reconstructed clean m-HfO2(001) surface, subsequently with O exchanged for 2 F (2.8 per nm²), recoil ejection of Hf from the surface, kick along the outward normal to Hf, 4 Hf-O and 2 Hf-F bonds to the surface, 1.21 Å below the highest atom, 1.06 nm² cell at 0 K by r²SCAN molecular dynamics (remark: not checked against measurements) => estimated outward kinetic energy of the ejected HfF2O after a recoil of 17.24 eV 1.25 eV, estimated outward kinetic energy of the ejected HfF2O after a recoil of 18.02 eV 2.48 eV, estimated outward kinetic energy of the ejected HfF2O after a recoil of 21.63 eV 6.67 eV, estimated outward kinetic energy of the ejected HfF2O after a recoil of 36.05 eV 20.19 eV